Calculated properties

compound & symmetry & system & theory & remark & mean electron mass [electron masses] \\
\hline
C$_2$H$_6$N$_4$Se$_2$ & P2$_1$/c, No. 14 & under an applied pressure of 1.5 GPa & r2SCAN+D3(BJ) & - & 2.79 \\
F$_6$HfInNa & P312, No. 149 & +3% isotropic strain within the (10$\bar{1}$0) plane & DFT (PBEsol) & - & 0.73 \\
LiLu2NbO6 & P21/c & +1.6% biaxial strain in the (010) plane & HISS+SOC & - & 1.40 \\
Pb2SiO4 & Pnma & - & SCAN & - & 0.98 \\
Cs2NaYbCl6 & Fm-3m & -1.2% biaxial strain in the (001) plane & TASK & - & 1.48 \\
K$_2$MgSe$_3$SiTe & Cm, No. 8 & - & AK13 & - & 0.72 \\
In$_2$S$_5$Sn & P1, No. 1 & - & AM05 & - & 0.30 \\
SnC2N2Te2 & P-1 & - & DFT-LDA & - & 1.36 \\
AgF$_4$Sb & P4/mmm, No. 123 & - & TASK & - & 0.55 \\
CsS$_2$Sc & P6$_3$/mmc, No. 194 & under an applied pressure of 2 GPa & DFT (PBEsol) & - & 0.50 \\
C$_2$H$_8$IN & C2/m, No. 12 & under an applied pressure of 3 GPa & DFT-LDA & doubtful & 0.74 \\
SnPS3 & R-3 & - & DFT-LDA & doubtful & 0.94 \\
As$_2$TeZn & R3m, No. 160 & -0.5% isotropic strain within the (0001) plane & v2-sregTM & doubtful & 0.34 \\
CSe2 & P42/mnm & +2.25% shear strain between [110] and [001] & HSE06+D3 & - & 1.23 \\
C$_8$Hf$_3$Si$_5$ & P3m1, No. 156 & - & DFT (PBEsol) & - & 0.93 \\
C$_{16}$H$_6$S$_6$ & C2/c, No. 15 & under an applied pressure of 1.5 GPa & HSE06+D3(BJ) & - & 2.38 \\